First-principles data

Task: estimate the DD-PBE0 on HSE06 geometries result for a Pd dopant on an Al site in alpha-aluminum oxide in R-3c (charge -2, spin 1/2, about C1 symmetry, nucleus: O with 3 Al at 1.77 to 1.88 Å and 1 Pd at 2.43 Å, 2.43 Å from the atom with the most spin).
Answer: isotropic ¹⁷O hyperfine coupling a -3.07 MHz, axial ¹⁷O hyperfine coupling b (A∥ = a + 2b) -1.80 MHz, quadrupole coupling eQVzz/h of ¹⁷O 3.29 MHz and net spin on the atom (in its Voronoi cell) 0.006 electrons

Q: What does r2SCAN on HSE06 geometries give for Sn on Hf's site next to interstitial Cu in monoclinic HfO2 in P21/c (charge +2, spin 1/2, about C1 symmetry, nucleus: O with 1 Cu at 1.91 Å, 2 Hf at 2.15 to 2.21 Å and 1 Sn at 2.17 Å, 1.91 Å from the atom with the most spin) (remark: in a test radical the isotropic part was over 25% off the all-electron value)?
A: The isotropic ¹⁷O hyperfine coupling a is -35.8 MHz and the axial ¹⁷O hyperfine coupling b (A∥ = a + 2b) is -18.8 MHz.

Task: estimate the HSE06 result for a F–La defect pair (F_O–La_Hf) in ordered Hf0.5Zr0.5O2 in Pc (polar orthorhombic phase, Hf and Zr in alternate (001) planes, charge -1, spin 1/2, on the O site with 1 Hf and 2 Zr at a mean 2.11 Å, about C1 symmetry, nucleus: O with 2 Zr at 2.06 to 2.23 Å, 1 Hf at 2.15 Å and 1 La at 2.82 Å, 2.23 Å from the atom with the most spin).
Answer: isotropic ¹⁷O hyperfine coupling a -4.40 MHz, axial ¹⁷O hyperfine coupling b (A∥ = a + 2b) -4.71 MHz, quadrupole coupling eQVzz/h of ¹⁷O 1.28 MHz, field-gradient asymmetry η 0.61, net spin on the atom (in its Voronoi cell) 0.060 electrons and net s spin on the atom (in its PAW sphere) 0.001 electrons

Task: estimate the HSE06 result for an Al–Fe defect pair (Al_Ga–Fe_Ga) in β-gallium(III) oxide in C2/m (charge 0, spin 5/2, on the Ga site with 6 O at a mean 2.00 Å and the Ga site with 6 O at a mean 2.00 Å, about C1 symmetry, nucleus: O with 3 Ga at 1.86 to 2.08 Å and 1 Fe at 2.05 Å, 2.05 Å from the atom with the most spin).
Answer: isotropic ¹⁷O hyperfine coupling a -9.97 MHz, axial ¹⁷O hyperfine coupling b (A∥ = a + 2b) -2.89 MHz, quadrupole coupling eQVzz/h of ¹⁷O -2.69 MHz, field-gradient asymmetry η 0.34, net spin on the atom (in its Voronoi cell) 0.087 electrons and net s spin on the atom (in its PAW sphere) 0.006 electrons

Task: estimate the r2SCAN on HSE06 geometries result for a N–Nb defect pair (N_O–Nb_Zr) in monoclinic zirconium dioxide in P2_1/c (charge +1, spin 1/2, on the O site with 3 Zr at a mean 2.09 Å, about C1 symmetry, nucleus: O with 3 Zr at 2.03 to 2.18 Å, 2.81 Å from the atom with the most spin) (remark: this charge is never the stable one; in a test radical the isotropic part was over 25% off the all-electron value).
Answer: isotropic ¹⁷O hyperfine coupling a -10.7 MHz and axial ¹⁷O hyperfine coupling b (A∥ = a + 2b) -5.57 MHz

Q: What does HSE06 give for a Ga–Na defect pair (Ga_Si–Na_i) in α-quartz silica (charge +1, spin 1/2, about C1 symmetry, nucleus: O with 1 Si at 1.70 Å and 1 Ga at 1.97 Å, with the most spin) (remark: HSE06, which gave the structure, may spread the hole too far)?
A: The isotropic ¹⁷O hyperfine coupling a is -48.8 MHz, the axial ¹⁷O hyperfine coupling b (A∥ = a + 2b) is -125 MHz, the quadrupole coupling eQVzz/h of ¹⁷O is -13.1 MHz, the field-gradient asymmetry η is 0.57, the net spin on the atom (in its Voronoi cell) is 0.825 electrons and the net s spin on the atom (in its PAW sphere) is 0.012 electrons.

Q: What does r2SCAN on HSE06 geometries give for a Tc dopant on a Mg site in rock-salt magnesium oxide (charge 0, spin 1/2, about D4h symmetry, nucleus: O with 5 Mg at 2.07 to 2.12 Å and 1 Tc at 2.15 Å, 2.15 Å from the atom with the most spin, mean of 4 alike) (remark: in a test radical the isotropic part was over 25% off the all-electron value)?
A: The isotropic ¹⁷O hyperfine coupling a is -5.10 MHz and the axial ¹⁷O hyperfine coupling b (A∥ = a + 2b) is -6.01 MHz.

Task: estimate the r2SCAN on HSE06 geometries result for Co on Hf's site in HfSiO4 in I41/amd (charge 0, spin 5/2, about Cs symmetry, nucleus: O with 1 Si at 1.66 Å and 1 Hf at 2.15 Å, 2.78 Å from the atom with the most spin) (remark: in a test radical the isotropic part was over 25% off the all-electron value).
Answer: isotropic ¹⁷O hyperfine coupling a -14.8 MHz and axial ¹⁷O hyperfine coupling b (A∥ = a + 2b) -18.4 MHz

Task: estimate the HSE06 result for Cu on Ge's site in rutile GeO2 in P42/mnm (charge 0, spin 3/2, about Cs symmetry, nucleus: O with 2 Ge at 1.82 to 1.87 Å and 1 Cu at 1.94 Å, 1.94 Å from the atom with the most spin).
Answer: isotropic ¹⁷O hyperfine coupling a -20.5 MHz, axial ¹⁷O hyperfine coupling b (A∥ = a + 2b) -7.59 MHz, quadrupole coupling eQVzz/h of ¹⁷O 8.36 MHz, field-gradient asymmetry η 0.29, net spin on the atom (in its Voronoi cell) 0.129 electrons and net s spin on the atom (in its PAW sphere) 0.008 electrons